Computed values

Crystal; Space group; Theory; Remark; Energy relative to the I4mm order [meV/atom]
molybdenum tungsten oxide (MoWO5); Cmmm; DFT (PBE); doubtful: it includes the strain energy of another functional's geometry; -5.854